Computed values

1. BaNpO3 (Pm-3m): r2SCAN+U electrons per atom (filled shells, O 2p) 4.9, band centre from the valence band top (filled shells, O 2p) -3.40 eV
2. C10H6N4O4S2 (P21/c): r2SCAN + spin-orbit coupling valence spin splitting 0.00 meV, valence spin splitting coefficient α 0.00 eV Å, conduction spin splitting 0.00 meV, conduction spin splitting coefficient α 0.00 eV Å